Calculated properties

r²SCANh gives monoclinic MnNiTl2O6 in P21/c, no. 14 a largest atomic moment of 2.69 μB, a magnetisation of 0.54 T and a lead of parallel spins over the best other order of 3 meV per magnetic atom.

r²SCAN+rVV10 predicts that tetragonal Bi3In5 in I4/mcm, no. 140 has a shear modulus of 7 GPa and a Young's modulus of 20 GPa.

DFT (r2SCAN) predicts that a (11-23)-oriented surface of rhombohedral Be2BN in R-3m, no. 166 has a work function of 3.52 eV.

DFT (r2SCAN) gives a (10-4)-oriented surface of triclinic Ti3Sc4O12 in P-1, no. 2 an ionization potential of 6.65 eV.

DFT (r2SCAN) predicts that rhombohedral Ga2MgN2 in R-3m, no. 166 has a net moment of 0.00 μB per atom.

a switching path (energies and Berry phases in r²SCAN) predicts that cervantite (SbO2) has an ideal switching field of 10.4 MV/cm.

a fit to the RPA's screening (on r²SCAN's bands) predicts that trigonal TiMgAs2O6 in P3m1, no. 156 has an inverse range of the screening of 1.31 Å⁻¹.

HSE06 with spin-orbit coupling where it matters, averaged at 300 K, over all directions predicts that tetragonal ZrNb2WO20As4 in I4, no. 79 has a mean hole mass in HSE06 of 4.56 mₑ.

DFT (r2SCAN) predicts that a (112)-oriented surface of orthorhombic CoWB in Pnma, no. 62 (spin polarization neglected) has a work function of 4.89 eV.

an NMR calculation (GIPAW in r²SCAN-L) predicts that orthorhombic PdBa2F6 in Cmce, no. 64 has a span of ¹⁹F's shielding of 517 ppm.

DFT-PBEsol gives La8Mg in I4/mmm a density of 6.39 g/cm³, an energy above competing phases of 21 meV/atom and a states at Fermi level of 1.49 per eV per atom.

r²SCAN+rVV10 predicts that monoclinic HfTe2O6 in P21/c, no. 14 has a density of 7.23 g/cm³, an energy above competing phases of 33 meV/atom and a cohesive energy of 5.22 eV/atom.

DFT (r2SCAN) gives tetragonal IrKAs in P4/nmm, no. 129 an energy of formation of -0.47 eV per atom.

HSE06+D3 predicts that rhombohedral CuSr2O2Cl in R-3m, no. 166 has a net moment of 0.00 μB per atom.

DFT (r2SCAN) gives orthorhombic AlGe in Pbca, no. 61 a net moment of 0.00 μB per atom.

HSEsol predicts that orthorhombic CdSiP2 in Pna21, no. 33 has a calculated band gap of 2.26 eV. Experimentally, CdSiP2 (chalcopyrite, I-42d) has a band gap of 2.2 eV (298 K).

DFT (r2SCAN) predicts that tetragonal VSrLiO4 in I-4, no. 82 has a shear modulus of 31 GPa and a Young's modulus of 81 GPa.

DFT (r2SCAN) gives trigonal Pb2Ra in P-3m1, no. 164 a volume of 40.5 Å³ per atom.

DFT (r2SCAN) gives tetragonal Cd2Pt5Ti in P4/mmm, no. 123 a net moment of 0.00 μB per atom.

r²SCAN+rVV10 gives rhombohedral SnSiF6 in R-3m, no. 166 a volume of 11.6 Å³ per atom.

DFT (r2SCAN) predicts that hexagonal AlTi3Mg2B12 in P6/mmm, no. 191 has a shear modulus of 173 GPa and a Young's modulus of 405 GPa.

DFT (r2SCAN) gives a (101)-oriented surface of orthorhombic CoO2 in Pnma, no. 62 a surface energy of 1.59 J/m².

r²SCAN, from the optical spectrum gives monoclinic Cu5S2Cl3 in Cm, no. 8 a plasma energy of the free electrons of 2.16 eV.

Kwant, on bands from HSE06 with spin-orbit coupling predicts that rhombohedral In2SeS in R3m, no. 160 (donors: 5, acceptors: 5, bias: 0.3) has a tunnelling current at a reverse bias of 0.3 V of 5 log₁₀ of A/cm², a tunnelling resistance at zero bias of -4.8 log₁₀ of Ω cm² and a peak forward tunnelling current of 3.1 log₁₀ of A/cm².